DFT results

* α-cristobalite SiO2(101) with 4.9 single silanols per nm², band of the symmetric C-H stretch of CH2 bonded to two C (2 modes per cell) at the reacting site after the step O-H* + SiMe3(NC4H8) → O-SiMe2(NC4H8)* + CH4, 1.6 nm² cell: rev-vdW-DF2 (remark: not checked against measurements; the product may have lower forms) IR intensity per cell with the field normal to the surface 4.1 km/mol
* otherwise hydrogen-saturated 2×1 silicon (001) surface, band of the Ge-B stretch of BH2 bonded to Ge and Si (mixed with the wag of BH2 bonded to Ge and Si; bend of SiH bonded to B and two Si; the higher in wavenumber of 2 such; one mode per cell) at the reacting site after the step BH3(g) → BH2* + H* (at the two atoms of one dimer (bare Si and bare Ge)), A_cell = 2.4 nm²: PBEsol (remark: not checked against measurements; other bonds also changed, which the equation doesn't show; the product may have lower forms; rough, from few k-points) infrared intensity per cell, sum of the two in-plane polarizations 32 km/mol